DFT results

rev-vdW-DF2 run on HCHO* → CH₂* + O* on Co/Si-terminated CoSi(100) (remark: not checked against measurements) finished: reaction energy for separately adsorbed reactants and products = -0.47 eV